DFT results

Formula & Space group & Theory & C_abs/V of a small sphere in water (400–700 nm) [μm²/μm³] & C_abs/V of a small sphere in water (700–1350 nm) [μm²/μm³] \\
\hline
HfNi4As2 & P4_2/mnm, #136 & DFT-r2SCAN & 17 & 6.6 \\